Simulation summary

* CdAl₂Br₈ [C2/m]: r²SCAN+rVV10 hole eff. mass (b direction) 1.5 mₑ, effective mass of holes at 10° to the ab-plane normal 5.5 mₑ, effective hole mass along a direction 10° from the a axis 7.6 mₑ
* RhOF [P21]: r²SCAN effective mass of holes at 5° to the ab-plane normal 1.4 mₑ, hole eff. mass (b direction) 3.8 mₑ, effective hole mass along a direction 5° from the a axis 6.2 mₑ
* GdTeI [Pmmn]: r²SCAN+rVV10 a-axis hole effective mass 0.33 mₑ, hole eff. mass (b direction) 0.70 mₑ
* LiCaSb [Pnma]: r²SCAN a-axis hole effective mass 0.16 mₑ, effective hole mass along the crystallographic c axis 0.52 mₑ, hole eff. mass (b direction) 0.71 mₑ
* C22H16N2 [P-1]: r²SCAN+rVV10 hole effective mass at 18° from [101] 1.5 mₑ, hole effective mass at 15° from [101̄] 3.4 mₑ, effective hole mass at 17 degrees from the direction perpendicular to the a–c plane 8.7 mₑ
* Cs₂AgF₃ [C2/c]: r²SCAN effective hole mass along the crystallographic c axis 10 mₑ, hole eff. mass (b direction) 31 mₑ
* Na₂LiTlF₆ [P2₁/c]: r²SCAN effective mass of holes at 6° to the ab-plane normal 6.8 mₑ, hole eff. mass (b direction) 13 mₑ, effective hole mass along a direction 6° from the a axis 24 mₑ
* α-HgCrO₄: r²SCAN effective hole mass along a direction 4° from the a axis 0.97 mₑ, hole eff. mass (b direction) 2.1 mₑ, effective mass of holes at 4° to the ab-plane normal 17 mₑ
* C14H8N4S2 [P21/c]: r²SCAN+rVV10 a-axis hole effective mass 0.69 mₑ, hole effective mass perpendicular to the ab plane 26 mₑ, hole eff. mass (b direction) 35 mₑ
* CaLa₂IrO₆ [P2₁/c]: r²SCAN hole eff. mass (b direction) 2.9 mₑ, hole effective mass at 8° from [101̄] 5.3 mₑ, hole effective mass at 27° from [101] 13 mₑ
* K5Pb2F13 [C2/m]: r²SCAN hole eff. mass (b direction) 7.1 mₑ
* BiIr₂O₆ [P3̄1m]: r²SCAN basal-plane hole effective mass 3.0 mₑ, effective hole mass along the crystallographic c axis 0.23 mₑ